formula, case, functional, remark, core-level Hf 4f7/2 binding-energy shift (relative to the substrate's own line) [eV], initial-state part of the Hf 4f7/2 shift (relative to the substrate's own line) [eV], final-state (screening) part of the Hf 4f7/2 shift (relative to the substrate's own line) [eV]
monoclinic HfO2(-111) hydroxylated to 2.3 bridged and 2.3 terminal OH groups/nm², "surface Hf atom (bonded to 6 O, and to N of the adsorbate; 1.5 Å below the adsorbate-free surface's top heavy atom) beside the adsorbed product of the step O-W(NtBu)2(NMe2)* + H2O → O-W(NtBu)2(OH)* + HNMe2 (earlier: W(NtBu)2(NMe2)2 binds at O-H and loses NMe2 as HNMe2), coverage 0.76 × 10¹⁴ cm⁻²", r2SCAN ΔSCF on r2SCAN+rVV10 geometries, "its lab check passed, but had no case like this; the product may have lower forms; less sure for a transition metal in a compound", 0.22, 0.26, -0.04